Calculated properties

amorphous SiO₂ surface with 4.1 OH groups per nm², band of the O-H stretch of OH bonded to Hf (one mode per cell) at the reacting site after the step (O)2Hf(NEtMe)2* + H2O → (O)2Hf(NEtMe)(OH)* + HNEtMe (earlier: Hf(NEtMe)4 binds at O-H and loses NEtMe as HNEtMe, then the grafted group loses NEtMe as HNEtMe to another O-H), 1.5 nm² cell
functional: r2SCAN+rVV10
remark: not checked against measurements; one small patch, and a learned potential made the glass; the product may have lower forms
integrated IR absorption intensity per cell, polarised along the surface normal: 110 km/mol

Si(100)-(2×1), with one H on each dimer atom, band of the symmetric C-H stretch of CH2 bonded to C and N (3 modes per cell) at the reacting site after the step Si-H* + Hf(NEt2)4 → Si-Hf(NEt2)3* + HNEt2, 1.2 nm² cell
functional: DFT (PBEsol)
remark: not checked against measurements; the product may have lower forms; rough, from few k-points
in-plane IR intensity per cell (x + y): 190 km/mol